Computed values

At the DFT-HSE06 level, an isolated sheet of SnSb2Te4 shows an electron affinity of 4.14 eV.